Simulation summary

According to rMS-RPBEl, intermetallic Pt2AuZn (Pmm2) has a heat of formation of -0.20 eV per atom.
According to DFT (r2SCAN), scandium thallium indium sulfide (Sc3Tl2InS6) (C2/m) (remark: without LO-TO splitting) has a highest phonon wavenumber at q = 0 (without LO–TO splitting) of 312 1/cm.
According to hybrid DFT (HSE06), intermetallic MnRhPtIn (F-43m) has a volume of 15.9 A^3/atom.
According to DFT-PBEsol, Zn2NiCoZr2Sc2 (I4mm) (P = 4 GPa) (remark: doubtful: the average over energy may be far from the value at the Fermi level itself, and can even change the other way) has a mean density of states in a window of roughly ±0.2 eV centred on E_F of 0.825 states/eV per atom.
At the DFT (r2SCAN) level, lanthanum yttrium tantalum oxide (LaYTa2O8) (P2) (biaxially strained by +1.2% in the (001) plane) shows a computed smallest valence-to-conduction band gap at the same k-point of 4.698 eV.
At the BEEF-vdW level, intermetallic CuInSn (P4/nmm) (remark: without LO-TO splitting) shows a highest phonon wavenumber at q = 0 (without LO–TO splitting) of 146 1/cm.
According to PET-OMat-S (machine-learned potential), ω-tantalum metal has a softest optical mode frequency at q = 0 (negative if unstable) of -102.8 1/cm.
At the DFT (LDA) level, rhodium palladium nickel germanide (RhPdNi2Ge2) (P4mm) shows a mean density of states in a window of roughly ±0.4 eV centred on E_F of 0.444 states/eV per atom.